Calculations on Br substituting for Se (site 6 of 7) in Sn3GeSSe7 (P3m1) (1 in 21) with r2SCAN+rVV10 yield a computed energy gap between occupied and unoccupied states of 0.000 eV.

Calculations on Sb substituting for Se (site 3 of 3) in BaSe3 (Pc) (1 in 24) with HSE06 (remark: doubtful: it includes the strain energy of another functional's geometry) yield a substitutional energy of 1.30 eV.

Calculations on a substitutional selenium impurity at the sulfur site (Se_S) in Ba2Ca2SbBiS (I4mm) (site fraction 1/5) with MS-PBEl (remark: doubtful: it includes the strain energy of another functional's geometry) yield a substitutional energy of 0.68 eV.

With PBEsol, we obtain for a neutral Cs vacancy (16-fold site) in Cs4BeP2 (R-3m) (28-atom cell, from the pure elements) a defect formation enthalpy ΔH_f of 1.59 eV.

With HISS, we obtain for a (110) slab of Mg4Sc3Ag (P4/mmm) (9.8 Å slab) a computed bandgap energy of 0.00 eV.

With PBEsol, we obtain for a (100)-oriented film of Ti2In5 (thickness ≈ 10 Å) (remark: doubtful: the cells may be in different spin or electronic states, so their differences needn't come from the stated change) a workfunction of 3.87 eV.

Calculations on FeIr3Ag2Rh10 (Pmm2) (dopants on mutually distant sites) with PBEsol yield a DOS within ~0.4 eV of E_F of 1.274 states/eV per atom, a degree of spin polarisation around E_F of -0.97 %, a max. atomic spin moment m_s of 3.070 μ_B and an energy of the pair relative to the two isolated defects of 0.314 eV.

With LDA, we obtain for a neutral Co vacancy in ScFeCo2C (P4/mmm) (30-atom cell, from the pure elements) (remark: doubtful: it includes the strain energy of another functional's geometry) a defect formation enthalpy ΔH_f of 1.84 eV.

Calculations on a (110) slab of CeSi2 (I41/amd) (7.1 Å slab) with r2SCAN+SOC (remark: doubtful: it includes the strain energy of another functional's geometry) yield a γ_surf of 1.01 J/m².

Calculations on a (101) slab of MgIn2Po4 (I-42m) (17.1 Å slab) with r2SCAN+D3(BJ)-ATM yield a computed smallest direct gap of 0.700 eV.

With HSE06, we obtain for a (110) slab of Cu2HgGeSe2Te2 (Fmm2) (11.9 Å slab) (remark: doubtful: it includes the strain energy of another functional's geometry) a γ_surf of 0.45 J/m².

Calculations on a 2D sheet of In2SeS (Pmn21) (1L nanosheet) with HISS yield a conduction band minimum below the vacuum level of 4.11 eV.

Calculations on Ba3Mn2S6 (Fmmm) with GAM yield a DOS within ~0.4 eV of E_F of 0.343 states/eV per atom, a degree of spin polarisation around E_F of 76.38 % and a max. atomic spin moment m_s of 3.838 μ_B.

With EV93, we obtain for a (100) slab of MgZn5O6 (C2/m) (6.4 Å slab) a conduction band minimum below the vacuum level of 3.26 eV.

Calculations on a neutral oxygen interstitial defect (O_i) in Sc2MnPd9 (P4/mmm) (24-atom supercell) with WC yield a DOS within ~0.4 eV of E_F of 0.658 states/eV per atom, a degree of spin polarisation around E_F of 3.37 %, a total magnetization of the cell of 8.631 μ_B and a max. atomic spin moment m_s of 4.098 μ_B.

With PBEsol, we obtain for a substitutional bismuth impurity at the selenium site (Bi_Se) in NaCl-type CdSe (site fraction 1/16) a substitutional energy of 1.97 eV.

Calculations on AuAsS (Pca21) with r2SCAN+D3(BJ) yield a computed bandgap energy of 0.54 eV.

With r2SCAN+SOC, we obtain for Pb6S5Te (C2/m) (remark: doubtful: it includes the strain energy of another functional's geometry) a formation enthalpy of -0.52 eV atom⁻¹.

Calculations on the (11-20) surface of WRuB4 (P-6m2) (5.8 Å film) with r2SCAN yield a DOS within ~0.2 eV of E_F of 0.402 states/eV per atom.

With SCAN+rVV10, we obtain for a substitutional antimony impurity at the titanium site (Sb_Ti) (site 2 of 3) in HfTi3O8 (Cm) (site fraction 1/9) a total magnetization of the cell of 0.926 μ_B and a max. atomic spin moment m_s of 0.140 μ_B.

With r2SCAN+rVV10, we obtain for a neutral phosphorus vacancy defect (Vac_P) (site 3 of 6) in In6AlP6Sb (R3m) (42-atom supercell) (remark: doubtful) a total magnetization of the cell of 0.085 μ_B and a max. atomic spin moment m_s of 0.013 μ_B.

With r2SCAN, we obtain for CsRbK2Pt2Te4 (C2) a G_H of 8.99 GPa, a modulus of elasticity (Hill average) of 24.01 GPa, a RbKPtTe2–CsKPtTe2 mixing energy (Imm2 endmembers as reference) of 0.998 meV atom⁻¹, a Voigt-Reuss-Hill Poisson ratio ν_VRH of 0.336, an isotropic aggregate V_P of 2.535 km s⁻¹ and a polycrystalline shear wave velocity of 1.261 km s⁻¹.

With SOGGA, we obtain for the (100) surface of YTiIr2Al (I-4m2) (8.0 Å film) a DOS within ~0.2 eV of E_F of 0.830 states/eV per atom.

Calculations on AmP (Fm-3m) with HSEsol yield a net magnetization of 3.00 μB/atom.